First-principles data

When the gas-phase reaction HfCp2Me2 → HfCpMe2 + Cp is calculated with CCSD(T)//PBE0-D3(BJ) (remark: not checked against measurements), the bond dissociation enthalpy at 298 K is 447.4 kJ/mol. When the gas-phase reaction MoCl(OiPr)4 → Mo(OiPr)4 + Cl is calculated with ωB97M-V//PBE0-D3(BJ) (remark: a ground state's spin is unsure), the bond dissociation enthalpy at 298 K is 323.8 kJ/mol, the ΔrG (298 K, 1 bar) is 280 kJ/mol, the ΔrG (500 K, 1 bar) is 250 kJ/mol and the ΔrG (700 K, 1 bar) is 221 kJ/mol. When the gas-phase reaction SiMe3(Me-amd) → SiMe3 + Me-amd (Me-amd: N,N'-dimethylacetamidinato) is calculated with ωB97M(2)//PBE0-D3(BJ) (remark: not checked against measurements), the bond dissociation enthalpy at 298 K is 407.6 kJ/mol. We ran PBE0-D3(BJ) on the gas-phase reaction Ru(OAc)2 → Ru(OAc) + OAc (remark: not checked against measurements) and found that its bond dissociation enthalpy at 298 K is 439.2 kJ/mol and its ΔS of reaction at T = 298 K and p = 1 bar is 210 J/(mol K). When the gas-phase reaction B(NH2)(NMe2)2 → B(NH2)(NMe2) + NMe2 is calculated with PBE0-D3(BJ) (remark: not checked against measurements), the bond dissociation enthalpy at 298 K is 437.5 kJ/mol and the ΔS of reaction at T = 298 K and p = 1 bar is 205 J/(mol K). We ran PBE0-D3(BJ) on the gas-phase reaction Co(tfac)2 → Co(tfac) + tfac (tfac: trifluoroacetylacetonato) (remark: not checked against measurements) and found that its bond dissociation enthalpy at 298 K is 446.2 kJ/mol and its ΔS of reaction at T = 298 K and p = 1 bar is 206 J/(mol K). When the gas-phase reaction ZnEt2(NHMe2) → ZnEt2 + HNMe2 is calculated with r2SCAN-D4//PBE0-D3(BJ) (remark: not checked against measurements), the bond dissociation enthalpy at 298 K is 44.5 kJ/mol. We ran r2SCAN-D4//PBE0-D3(BJ) on the gas-phase reaction SiF2(OH)2 → SiF2(OH) + OH (remark: not checked against measurements) and found that its bond dissociation enthalpy at 298 K is 552.9 kJ/mol. We ran ωB97M-V//PBE0-D3(BJ) on the gas-phase reaction Cr(CO)5(N2) → Cr(CO)5 + N2 (remark: this method missed its lab check) and found that its bond dissociation enthalpy at 298 K is 78.9 kJ/mol, its ΔrG (298 K, 1 bar) is 35 kJ/mol, its ΔrG (500 K, 1 bar) is 4 kJ/mol and its ΔrG (700 K, 1 bar) is -27 kJ/mol. When the gas-phase reaction Mo(C4H6)(CO)4 → Mo(C4H6)(CO)3 + CO (C4H6: butadiene) is calculated with ωB97M-V//PBE0-D3(BJ) (remark: this method missed its lab check), the bond dissociation enthalpy at 298 K is 125.1 kJ/mol, the ΔrG (298 K, 1 bar) is 79 kJ/mol, the ΔrG (500 K, 1 bar) is 46 kJ/mol and the ΔrG (700 K, 1 bar) is 14 kJ/mol. We ran r2SCAN-D4//PBE0-D3(BJ) on the gas-phase reaction Ru(CO)3(tBu-dad) → Ru(CO)2(tBu-dad) + CO (tBu-dad: 1,4-di-tert-butyl-1,4-diazabutadiene) (remark: this method missed its lab check; the functionals disagree widely; the program warned about an electronic state; a ground state's spin is unsure) and found that its bond dissociation enthalpy at 298 K is 179.0 kJ/mol. When the gas-phase reaction PdMe2(PMe3)2 → PdMe(PMe3)2 + Me is calculated with CCSD(T)//PBE0-D3(BJ) (remark: not checked against measurements), the bond dissociation enthalpy at 298 K is 239.7 kJ/mol.